First-principles data

(Ga, Sb) co-doped rutile TiO2 with 1 Ga and 1 Sb on Ti sites in 16 formula units, lowest-energy arrangement found, fully relaxed cell, space group Fmm2, ideal rutile cell axes a ≤ b, monodomain at 0 K, strain held fixed
functional: DFT-PBEsol
remark: the same calculation in r2SCAN+rVV10 missed its lab check; the cell is polar, so this may be a frozen ferroelectric's response; its symmetry isn't settled; undoped rutile TiO2 comes out much too soft
b-axis large-signal dielectric constant κ for a ±1 MV/cm field swing: 208
induced polarisation along the b axis at 1 MV/cm: 18.31 μC cm⁻²
ESD at 1 MV/cm along b: 5.84 J/cm³